1. ordered Mg0.5Zn0.5O [P3m1, trigonal]: WC (remark: doubtful: it includes the strain energy of another functional's geometry) energy relative to the Fmm2 phase -15.49 meV atom⁻¹